Cu2Al2S3O [Pm] | LDA+U (remark: doubtful: it includes the strain energy of another functional's geometry) | ΔE_mix vs. R-3m CuAlO2 and R-3m CuAlS2: 68.15 meV/atom